DFT results

(0 1 0) CuInS2 surface in #33, 3.9 Å thick; DFT-PBEsol; electron affinity: 4.06 eV; vs measured: CuInS2 (chalcopyrite, I-42d): electron affinity 4.04 eV
(1 1 0) Fr2KYBr6 surface in #225, 16.5 Å thick; DFT-PBEsol; electron affinity: 2.20 eV